Simulation summary

1. water attack on SiH(SiH$_{3}$)(OH)-H (a cluster analogue of silicon) with Si–H bond rupture in aqueous media, associative reaction in pure water with 3 more waters included explicitly: ωB97M-V/SMD//B3LYP-D4 (remark: this method missed its lab check; the change with temperature is unreliable) overall free-energy barrier ΔG‡ (80 °C, largest climb from the reactants or any earlier minimum) 114.8 kJ mol⁻¹, log10 k (Eyring, per bond, k in s⁻¹, 80 °C, pure water) -4.1, overall free-energy barrier ΔG‡ (160 °C, largest climb from the reactants or any earlier minimum) 128.6 kJ mol⁻¹, log10 k (Eyring, per bond, k in s⁻¹, 160 °C, pure water) -2.6
2. aqueous cleavage of the Si-O bond of Si(OH)3-OSO2OH (a cluster model of SiO2 in sulfuric acid) by H3PO4 with H3O⁺, associative mechanism, 3 additional explicit waters, preformed etchant complex at 1 mol/L: ωB97M-V/SMD//B3LYP-D4 (remark: this method missed its lab check; the change with temperature is unreliable) overall free-energy barrier ΔG‡ (80 °C, largest climb from the reactants or any earlier minimum) 41.9 kJ mol⁻¹, decadic logarithm of the Eyring–Polanyi rate per bond in s⁻¹ at 80 °C with the pre-formed etchant complex at 1 mol dm⁻³ 6.7, overall free-energy barrier ΔG‡ (160 °C, largest climb from the reactants or any earlier minimum) 59.6 kJ mol⁻¹, decadic logarithm of the Eyring–Polanyi rate per bond in s⁻¹ at 160 °C with the pre-formed etchant complex at 1 mol dm⁻³ 5.8
3. Ge-Ge bond oxidation of Ge(OH)$_{3}$-GeH$_{3}$ (germanium cluster model) by H$_{2}$O$_{2}$ with HCl in aqueous solution, multi-step oxidation pathway, 3 extra explicit waters, 1 mol L⁻¹ pre-associated etchant: ωB97M-V/SMD//B3LYP-D4 (remark: this method missed its lab check; the change with temperature is unreliable; a lower path may exist; ωB97M-V's barriers for Ge and SiGe are far above those from measured etch rates) overall free-energy barrier ΔG‡ (80 °C, largest climb from the reactants or any earlier minimum) 120.1 kJ mol⁻¹, decadic logarithm of the Eyring–Polanyi rate per bond in s⁻¹ at 80 °C with the pre-formed etchant complex at 1 mol dm⁻³ -4.9
4. aqueous cleavage of the Si-O bond of Si(CH3)2-O in the ring Si(CH3)2O(SiH2O)3 (a cluster model of a low-k organosilicate) by acid hydrolysis with H3O⁺, 3 additional explicit water molecules, 1 M etchant, associative mechanism: ωB97M-V/SMD//B3LYP-D4 (remark: this method missed its lab check; the change with temperature is unreliable; probably too high, as the hydronium must stay beside the bond) overall free-energy barrier ΔG‡ (80 °C, largest climb from the reactants or any earlier minimum) 110.7 kJ mol⁻¹, lg(k/s⁻¹) per bond from Eyring theory at 80 °C and c(etchant) = 1 mol/L -3.5, overall free-energy barrier ΔG‡ (160 °C, largest climb from the reactants or any earlier minimum) 126.0 kJ mol⁻¹, lg(k/s⁻¹) per bond from Eyring theory at 160 °C and c(etchant) = 1 mol/L -2.2